DFT results

* VNaOBr$_{3}$Cl in P1: r2SCAN (remark: doubtful) hole conductivity effective mass (directional harmonic mean) 1.366 m₀
* ScAsSe$_{3}$ in P2$_{1}$/m: PBEsol hole conductivity effective mass (directional harmonic mean) 0.507 m₀, G$_{VRH}$ 21.33 GPa, aggregate Young's modulus Y (VRH) 53.94 GPa, isotropic Poisson ratio (VRH) 0.264, longitudinal acoustic velocity (polycrystalline average) 3.659 km/s
* RbLiMgSe2 in I-4m2: r2SCAN hole conductivity effective mass (directional harmonic mean) 1.105 m₀
* Li$_{6}$PO$_{5}$F in F$\bar{4}$3m: PBEsol (remark: doubtful) hole conductivity effective mass (directional harmonic mean) 3.785 m₀
* SnIn$_{2}$MgAs$_{4}$ in I$\bar{4}$2m: PBEsol+D3(BJ) (remark: doubtful: the gap is so narrow that the bands may be inverted) hole conductivity effective mass (directional harmonic mean) 0.068 m₀
* WCa$_{2}$Se$_{5}$ in C2: PBEsol hole conductivity effective mass (directional harmonic mean) 1.178 m₀, G$_{VRH}$ 4.13 GPa, aggregate Young's modulus Y (VRH) 11.75 GPa, isotropic Poisson ratio (VRH) 0.421, longitudinal acoustic velocity (polycrystalline average) 2.516 km/s
* GaMgLiO$_{3}$ in Imm2: MVS (remark: doubtful) hole conductivity effective mass (directional harmonic mean) 1.558 m₀
* La$_{3}$Ca$_{3}$As$_{2}$PS$_{3}$ in Cm: TASK hole conductivity effective mass (directional harmonic mean) 0.766 m₀
* AuCs$_{2}$As in Cmcm: HLE17 hole conductivity effective mass (directional harmonic mean) 1.515 m₀
* KAg2Cl3 in Immm: PBEsol hole conductivity effective mass (directional harmonic mean) 0.995 m₀, G$_{VRH}$ 6.95 GPa, aggregate Young's modulus Y (VRH) 19.21 GPa, isotropic Poisson ratio (VRH) 0.381, longitudinal acoustic velocity (polycrystalline average) 2.991 km/s
* SnHgCl$_{6}$ in R$\bar{3}$: PBEsol hole conductivity effective mass (directional harmonic mean) 1.598 m₀, G$_{VRH}$ 7.94 GPa, aggregate Young's modulus Y (VRH) 21.36 GPa, C$_{11}$ 30.61 GPa, C$_{12}$ 14.94 GPa
* CdCaO$_{2}$ in P3$_{1}$21: r2SCAN+rVV10 (remark: doubtful) hole conductivity effective mass (directional harmonic mean) 3.653 m₀
* CsRbN3I in P4212: HSE06 (remark: doubtful) hole conductivity effective mass (directional harmonic mean) 1.468 m₀
* Tl$_{2}$ZnSe$_{4}$ in I$\bar{4}$2m: r2SCAN hole conductivity effective mass (directional harmonic mean) 0.148 m₀
* AcNaPH in P4/nmm: r2SCAN hole conductivity effective mass (directional harmonic mean) 0.620 m₀
* GaCuSiSe$_{4}$ in I$\bar{4}$: OFR2 hole conductivity effective mass (directional harmonic mean) 0.408 m₀